[PET-OMat-S (machine-learned potential)] trigonal CoPdNi(11-20) surface (P3m1, no. 156), 3.9 Å film: surface energy σ = 1.89 J/m2
[PET-OMat-S (machine-learned potential)] chalcopyrite CuGaSe2(110) surface (I-42d, no. 122), 7.9 Å film: surface energy σ = 0.33 J/m2
[DFT (r2SCAN)] monoclinic Ta2NbC3(100) surface (C2/m, no. 12), 20.0 Å film (remark: doubtful: it includes the strain energy of another functional's geometry): surface energy σ = 1.58 J/m2
[DFT-PBE] orthorhombic Au2O3(010) surface (Fdd2, no. 43), 6.5 Å film: surface energy σ = 1.07 J/m2
[DFT (LDA)] hexagonal ordered Hf0.5Zr0.5N(11-20) surface (P-6m2, no. 187), 6.2 Å film: surface energy σ = 3.01 J/m2
[DFT-PBE] tetragonal BeCdSn2P4(100) surface (I-4, no. 82), 14.2 Å film: surface energy σ = 0.85 J/m2
[DFT-PBEsol] orthorhombic ReCoP(010) surface (Pnma, no. 62), 7.5 Å film: surface energy σ = 2.59 J/m2
[revTPSS] InSb(110) surface, 13.9 Å film (remark: doubtful: it includes the strain energy of another functional's geometry): surface energy σ = 0.38 J/m2